DFT results

| crystal | symmetry | system | method | remark | result | measured |
|---|---|---|---|---|---|---|
| Y₂O | #164 | on the lattice of Sc2O | DFT-r2SCAN | - | bulk modulus 185 GPa | - |
| CaPdO₃ | #194 | at 8 GPa | r²SCAN-L | - | volume 11.9 Å³/atom | - |
| CeIrAl₄Ga₂ | #123 | +4.5% shear strain between [110] and [001] | SevenNet-l3i5 (machine-learned potential) | - | energy relative to the unstrained cell 3.259 meV/atom; shear stress 1.236 GPa | - |
| C₂H₄N₄ | #14 | at 1.5 GPa | HSE06+D3(BJ) | - | theoretical band gap 6.36 eV | - |
| ordered Ge₆.₅Si₀.₅C | #8 | -2% uniaxial strain along [001] | HISS | - | energy relative to the unstrained cell 3.975 meV/atom; uniaxial stress, positive in tension -3.482 GPa | - |
| Hf₂Si | #140 | - | DFT-PBEsol | - | formation energy -0.80 eV/atom | formation enthalpy = -188.3 kJ/mol |
| Nb₂TiTa₂C₅ | #160 | - | DFT-r2SCAN | doubtful | density of states within about 0.2 eV of the Fermi level 0.297 states/eV per atom | - |
| Mg₂Cd₅STe₆ | #8 | - | PET-OMAD-S (machine-learned potential) | - | bulk modulus 40 GPa | - |
| CsRb₂PO₄ | #121 | - | DFT-HSE06 | doubtful: two programs disagree under PBEsol | hole mass (harmonic mean over directions) 4.457 m_e | - |
| ordered BeHg₀.₅Zn₀.₅S₂ | #8 | - | r²SCAN0 | - | theoretical smallest direct gap 3.782 eV | - |
| ordered AgSn₁.₅Si₀.₅As₃ | #1 | - | r²SCAN+rVV10 | doubtful: it includes the strain energy of another functional's geometry | formation energy -0.02 eV/atom | - |
| In₂Al₂BP₅ | #8 | - | DFT-HSE06 | - | volume 20.2 Å³/atom | - |